Simulation summary

| Crystal | Space group | Method | Remark | Result |
|---|---|---|---|---|
| P63/mmc Nb2GaC(0001) on F-43m InSb(111)B, fit 3 | - | r2SCAN+rVV10 | this method failed a lab check: work of separation | work of separation per unit area 3.39 J/m^2 |
| CoF₂(100) (P4₂/mnm)/Cu₃TaSe₄(110) (P4̄3m) heterojunction | - | r2SCAN+rVV10 with HSE06 band edges | - | Ev(CoF₂) - Ev(Cu₃TaSe₄) -1.99 eV; Ec(CoF₂) - Ec(Cu₃TaSe₄) 0.580 eV |
| film of Au(100) (Fm3̄m) on Li₃TaO₄(001) (C2/c), coincidence cell 2 | - | r2SCAN+rVV10 with HSE06 band edges | this method failed a lab check: a barrier's change between two metals on one substrate | n-type barrier height 2.50 eV; p-type barrier height 3.66 eV |
| Zr(101̄1) (P6₃/mmc)/GeTe(112̄0) (R3m) interface | - | r2SCAN+rVV10 | this method failed a lab check: work of separation | work of separation per unit area 3.36 J/m^2 |
| D019 ZrNi3 | P63/mmc | r2SCAN+rVV10 | - | interfacial adhesion work W_adh with Zn(0001) at the r²SCAN+rVV10 level 3.01 J/m^2; γ_int with Zn(0001) (r²SCAN+rVV10) 0.06 J/m^2; wetting ratio Wad/2γ with Zn(0001) (r²SCAN+rVV10) 2.53 |
| Ga₀.₆₂₅In₀.₃₇₅Sb/Ga₀.₉₃₇₅In₀.₀₆₂₅Sb heterojunction, coherently strained to (001)-oriented Al₀.₇₅Ga₀.₂₅Sb | - | HSE06+SOC | - | Ec(In₀.₀₆₂₅Ga₀.₉₃₇₅Sb) - Ec(In₀.₃₇₅Ga₀.₆₂₅Sb) 0.0499 eV; Ev(In₀.₃₇₅Ga₀.₆₂₅Sb) - Ev(In₀.₀₆₂₅Ga₀.₉₃₇₅Sb) 0.0853 eV; computed band gap of Ga0.625In0.375Sb 0.312 eV; computed band gap of Ga0.9375In0.0625Sb 0.447 eV |
| PtSi/CdTe(110) | - | r²SCAN | - | interface energy per unit area 0.814 J/m^2 |
| Ga₂AsP(001) (P4̄m2) [zincblende (100)]/LuN(100) (Fm3̄m) heterojunction, coincidence cell 2 | - | r2SCAN+rVV10 with HSE06 band edges | - | Ev(Ga₂AsP) - Ev(LuN) 0.711 eV; Ec(Ga₂AsP) - Ec(LuN) 1.41 eV |
| P3121 GaPO4(10-12) on I4/mmm Ca4Bi2O(001) | - | r2SCAN+rVV10 | - | work of separation per unit area 1.49 J/m^2; shortest interatomic distance across the interface 2.09 Å; interface dipole potential 2.68 eV |
| In₀.₆₈₇₅Al₀.₂₅Ga₀.₀₆₂₅As₀.₅P₀.₅/Al₀.₅₆₂₅In₀.₄₃₇₅As heterojunction, coherently strained to (001)-oriented InP | - | HSE06+SOC | - | Ec(In₀.₄₃₇₅Al₀.₅₆₂₅As) - Ec(In₀.₆₈₇₅Al₀.₂₅Ga₀.₀₆₂₅As₀.₅P₀.₅) 0.193 eV; Ev(In₀.₆₈₇₅Al₀.₂₅Ga₀.₀₆₂₅As₀.₅P₀.₅) - Ev(In₀.₄₃₇₅Al₀.₅₆₂₅As) -0.0232 eV; computed band gap of In₀.₆₈₇₅Al₀.₂₅Ga₀.₀₆₂₅As₀.₅P₀.₅ 1.36 eV; computed band gap of Al0.5625In0.4375As 1.53 eV |
| Ti₅Si₄(100) (P4₁2₁2)/Tb(101̄1) (P6₃/mmc) interface | - | r2SCAN+rVV10 | - | work of separation per unit area 3.11 J/m^2; shortest interatomic distance across the interface 2.81 Å; Φ(Ti₅Si₄) − Φ(Tb) 0.557 eV |
| Al₀.₅In₀.₅As/Al₀.₆₈₇₅Ga₀.₃₁₂₅As₀.₅₆₂₅Sb₀.₄₃₇₅ heterojunction, coherently strained to (001)-oriented InP | - | HSE06+SOC | - | Ec(Al₀.₆₈₇₅Ga₀.₃₁₂₅As₀.₅₆₂₅Sb₀.₄₃₇₅) - Ec(In₀.₅Al₀.₅As) 0.462 eV; Ev(In₀.₅Al₀.₅As) - Ev(Al₀.₆₈₇₅Ga₀.₃₁₂₅As₀.₅₆₂₅Sb₀.₄₃₇₅) -0.365 eV; computed band gap of Al0.5In0.5As 1.43 eV; computed band gap of Al₀.₆₈₇₅Ga₀.₃₁₂₅As₀.₅₆₂₅Sb₀.₄₃₇₅ 1.53 eV |